r2SCAN+rVV10 run on Ba₂La₄O₃N₃ (011̄4) (P3̄m1) finished: work function = 2.20 eV
r2SCAN+rVV10 run on CoTe₃ (100) (P2/m), no spin finished: work function = 4.58 eV
r²SCAN run on Ni3Zn2Si (P4/mmm), (110) surface, no spin finished: work function = 4.69 eV
r²SCAN run on PdPtIn₂ (010) (Cmcm) finished: work function = 4.36 eV
r2SCAN+rVV10 run on Sn₂SbSe₆ (0001) (P3̄1m) finished: work function = 5.56 eV
r²SCAN run on Ho₂ScNi₂ (112̄0) (R3̄), no spin finished: work function = 3.03 eV
r²SCAN run on Ni₁₁Pd₆Au₄ (001) (C2/m) finished: work function = 5.05 eV
r²SCAN run on Ti₂CoAl₃ (112̄3) (R3̄m) finished: work function = 4.22 eV
r²SCAN run on L12 Ag₃Au (111) finished: work function = 4.53 eV
r²SCAN run on ScZr₂Ni₂ (31̄2̄1) (R3̄), no spin finished: work function = 3.77 eV
r²SCAN run on Mn3N (P6322), (11-21) surface finished: work function = 4.07 eV
r2SCAN+rVV10 run on Os2TiSn (Fm-3m), (110) surface finished: work function = 4.58 eV
r²SCAN run on HfTi₂AlC₂ (101̄0) (P6₃/mmc) finished: work function = 3.79 eV
r2SCAN+rVV10 run on AcAu2 (P6/mmm), (10-11) surface finished: work function = 3.18 eV
r²SCAN run on Re₅PtB (013) (Cmcm) finished: work function = 5.13 eV
r²SCAN run on inverse perovskite Sc₃InN (111) finished: work function = 4.23 eV
r²SCAN run on NiZn4 (Im-3m), (211) surface, no spin finished: work function = 4.37 eV
r²SCAN run on SmFe₂Si₂ (116) (I4/mmm), no spin finished: work function = 3.93 eV
r²SCAN run on LuFe2P2 (I4/mmm), (001) surface, no spin finished: work function = 2.88 eV
r²SCAN run on CaPd₂Ga₂ (101) (P4/nmm) finished: work function = 3.28 eV
r²SCAN run on Ni₂B (110) (Fm3̄m), no spin finished: work function = 4.99 eV
r²SCAN run on TiInB (010) (Cmcm) finished: work function = 3.70 eV
r2SCAN+rVV10 run on Li₂Rh₃Sn (112̄0) (P3̄m1) finished: work function = 4.24 eV
PBEsol run on Ni₂PtGa₃ (041) (Cmmm), no spin finished: work function = 4.70 eV
PBEsol run on Hf₂Zr₄C₄O₃ (001) (P2₁/m) finished: work function = 4.81 eV
r2SCAN+rVV10 run on Pt₈Cu₇In₃ (110) (Cmmm) finished: work function = 4.49 eV
r²SCAN run on Mn₅Ga₂Al (100) (I4/mmm) finished: work function = 4.47 eV
r²SCAN run on ZrAsP (001) (Pmma) finished: work function = 5.57 eV
PBEsol run on Y₂AcS₄ (023) (Cmcm) finished: work function = 3.60 eV
r²SCAN run on TaPd₁₂ (110) (Im3̄) finished: work function = 4.74 eV
r2SCAN+rVV10 run on LaCdSb₂ (111) (P4/nmm) finished: work function = 3.93 eV
r²SCAN run on Ru₂TaSn (114) (I4/mmm) finished: work function = 4.02 eV